r²SCAN+rVV10 gives the reaction H* + H* → H2(g) (recombinative desorption) at two neighbouring rebonded atoms at a step's foot (Si-H and Ge-H) on Si(001)-(2×1) with SB steps having rebonded edges and Cl passivation away from the reaction site (lateral cell area of 4.73 nm²) (remark: this method missed its lab check on barriers) an activation barrier of 2.00 eV, a reverse barrier (from the adsorbed products) of 0.03 eV and an overall barrier (largest rise from any state to a later one, desorption included) of 2.02 eV.
DFT (r2SCAN) gives layered hexagonal AlN with its layers held flat and As on 4.17% of the anion sites (relaxed lattice, Al48N46As2 simulation cell) (remark: not checked against measurements) a lattice constant a of 3.366 Å and a lattice constant c of 4.129 Å.
r²SCAN ΔSCF predicts that an O atom (of a hydroxyl; neighbours Ga at 1.90 Å (which has 5 O), In at 2.08 Å (5 O); H at 0.966 Å; 0.97 Å from the defect) at interstitial H (charge +1; as a hydroxyl; nearest metals In at 2.5 Å, Ga at 2.5 Å, Ga at 2.7 Å, Ga at 3.1 Å and Ga at 3.1 Å) in amorphous In-Ga oxide (In:Ga = 1:1) (remark: a learned potential made the glass; includes a lasting rearrangement of the glass; without the cell's charged background, about 0.2 eV higher per unit of positive charge) has a core-level O 1s binding-energy shift (relative to its element's mean in the defect-free film) of 1.76 eV.
PBE0-D3(BJ)/SMD//B3LYP-D4 gives water attack on a SiF3-CH2Si(OH)3 cluster representing SiC or SiCO with Si–C bond rupture in aqueous medium (associative mechanism, in pure water, 3 extra water molecules treated explicitly) (remark: this method missed its lab check) a Gibbs energy of the reactant complex relative to the separated reactants (25 °C) of 3.9 kJ/mol, a Gibbs energy of the intermediate relative to the separated reactants (adduct, 25 °C) of 19.8 kJ/mol, a Gibbs energy of the second transition state relative to the separated reactants (Si-C breaks and 2 H transfers, 25 °C) of 152.4 kJ/mol and a Gibbs energy of the product complex relative to the separated reactants (25 °C) of -67.0 kJ/mol.
RPBE//rev-vdW-DF2 gives cleavage of SiH3Cl* into SiH3* + Cl* on a tetragonal WSi2(112) slab terminated by Si and pre-covered by 4.8 CH3 per nm² (lateral cell area: 1.24 nm²) (remark: the barrier may be too high, as the path starts above the reactants' lowest state; the surface itself rearranges; the layer rearranges into a higher form than its reference, and a lower one may exist; DFT didn't follow the whole path; it binds differently on the clean surface) an energy of the transition state less that on the clean surface, both relative to the gas of 1.94 eV.
DFT (r2SCAN) gives an O atom (bonded to 2 In, 1 Ga and 1 Zn; 2.76 Å from the defect) at an O vacancy holding two H (charge 0; as two H on metals; the missing O was bonded to 1 In, 1 Ga and 1 Zn; nearest metals Zn at 1.8 Å, Ga at 2.1 Å, In at 2.6 Å, Ga at 3.1 Å and Ga at 3.2 Å) in amorphous In-Ga-Zn oxide (In:Ga:Zn = 1:2:1) (remark: such values missed their lab check; a learned potential made the glass) a quadrupole coupling C_Q of ¹⁷O of 4.57 MHz and a field-gradient asymmetry η of 0.18.
DD-PBE0 on HSE06 geometries predicts that a pair made of an O interstitial and substitutional Ge on the Y site in cubic yttria (Ia-3) (charge 0, spin 1/2, on the Y site with 6 O at a mean 2.28 Å, about C1 symmetry, nucleus: O with 4 Y at 2.24 to 2.38 Å and 1 O at 2.56 Å, 2.56 Å from the atom with the most spin) (remark: this charge is never the stable one) has an isotropic ¹⁷O hyperfine coupling a of -13.8 MHz, an axial ¹⁷O hyperfine coupling b (A∥ = a + 2b) of -7.18 MHz, a quadrupole coupling eQVzz/h of ¹⁷O of -1.40 MHz and a net spin on the atom (in its Voronoi cell) of 0.038 electrons.
a mean-field microkinetic model on rev-vdW-DF2 (worse than guessing on published processes) predicts that thermal (non-plasma) ALD of Ru onto Ru(0001) with sequential Ru(hfac)2(CO)2 and Si2H6 exposures, Ru(hfac)2(CO)2 first (doses: 10 Pa for 2 s then 100 Pa for 10 s, with 5 s purges, hfac: hexafluoroacetylacetonate) (remark: this model missed its lab check; the model has no sink for the precursor's carbon, so any that stays limits growth; no growth of Ru, with solid Ru2Si3 favoured; that may be false, as this functional puts deposition too far uphill) has a net Ru growth per cycle (100 °C) of 0.00 atoms/nm², a net Ru growth per cycle (200 °C) of 0.00 atoms/nm², a net Ru growth per cycle (300 °C) of 0.00 atoms/nm² and a net Ru growth per cycle (400 °C) of 0.00 atoms/nm².
r²SCAN+rVV10 gives the band of the antisymmetric C-H stretch of CH2 bonded to C and Zn (mixed with the antisymmetric C-H stretch of CH3 bonded to C; one mode per cell) at the reacting site after the step ZnEt2 → ZnEt* + Et* on bare Mo(110) (1.1 nm² cell) (remark: the product may have lower forms) a mean length of the stretching bonds of 1.096 Å, a Cartesian force constant between the bond's two atoms (along the bond) of 29.2 eV/Å² and a share of the named motion in the band of 68 %.
DFT (PBEsol) predicts that C in place of Si at the CoSi(001) (B20) / TiN(111) (N-terminated) coincidence interface (1 solute per 1.15 nm², 6:15 surface unit cell match, twist angle 0°, TiN strain 1.5% and -2.4%) (remark: the same calculation in r2SCAN missed its lab check; an idealized interface, with no sites tried inside the TiN; the interface was relaxed in a higher electronic state) has a Rice-Wang change in the work of separation per solute atom (negative if embrittling) (solute on the TiN fracture surface) of 0.16 eV.
r²SCAN+rVV10 gives the reaction Hf-O + HBr → Hf-Br + H-O of one molecule with one Hf-O bond in amorphous HfAl2O5 (at one 2.04 Å bond picked for a low transition state and for a low product, with the attacked Hf bonded to 7 O, and the leaving O to 3 Hf at angles of 99° and 111° to the bond) (remark: a learned potential made the glass) a calculated gap of the cell at Γ (before the molecule comes) of 4.72 eV.
r²SCAN+rVV10//rev-vdW-DF2 gives SiH3SiHSiH3 adsorbed on Ru/Si-terminated CsCl-type RuSi(110) precovered with 6.2 CO per nm² (lateral cell area: 0.97 nm²) (remark: the same calculation in rev-vdW-DF2 missed its lab check on clean surfaces; an adsorbed state may be short-lived; a bond is so stretched that an adsorbate may be little more than its pieces) a change in adsorption energy from the clean surface (positive if weaker) of 2.31 eV.
LC-ωPBE-D3(BJ)/SMD//B3LYP-D4 gives the cleavage of the Si(OH)F-Si backbond by NH2O⁻ in water on an edge of the H-capped Si10 cage model of Si(100) (3 additional explicit water molecules, 1 M etchant, associative mechanism) (remark: this method missed its lab check) a Gibbs energy barrier at 25 °C (largest rise from the reactants or any minimum reached first) of 33.6 kJ/mol and a log10 of the Eyring rate per bond in s⁻¹ (25 °C, 1 mol/L of etchant) of 6.9.
r²SCAN-D4/SMD//B3LYP-D4 predicts that the wet-etch step in which aqueous F⁻ breaks the Sc-N bond of the ScN cluster model ScCl2(H2O)-NHSc(OH)2(H2O) (3 additional explicit waters, etchant concentration 1 mol/L, via initial coordination of the entering group to the metal) (remark: this method missed its lab check; the metal has fewer neighbors than in many solids, so may react far more easily than its film; the metal may hold too few waters; ωB97M-V's barriers on metals are below measured ones; forms with a further bridge, which can be much lower, were left out) has a Gibbs energy barrier at 25 °C (largest rise from the reactants or any minimum reached first) of 50.7 kJ/mol and a log10 of the Eyring rate per bond in s⁻¹ (25 °C, 1 mol/L of etchant) of 3.9.
r²SCAN+rVV10//rev-vdW-DF2 gives Ni(iPr-dad)2 adsorbed on Al-terminated Ni2Al3(10-11) (iPr-dad: 1,4-diisopropyl-1,4-diazabutadiene) (remark: the same calculation in rev-vdW-DF2 missed its lab check) an adsorption energy (negative if bound) of -2.68 eV and a formation energy (against Ni(s), CH4(g), NH3(g) and H2(g)) of 15.20 eV.
harmonic transition-state theory on optB88-vdW//rev-vdW-DF2 gives SiBrCl2* → SiBrCl* + Cl* on Si-terminated ZrSi2(021) (c < a < b) (remark: the same calculation in rev-vdW-DF2 missed its lab check on barriers; the barrier may be too low, as DFT didn't follow the whole path) a log10 of the forward rate constant in s⁻¹ (200 °C) of 9.4, a log10 of the forward rate constant in s⁻¹ (300 °C) of 10.0, a log10 of the forward rate constant in s⁻¹ (400 °C) of 10.3 and a log10 of the backward rate constant in s⁻¹ (300 °C, per site at unit coverages) of 4.6.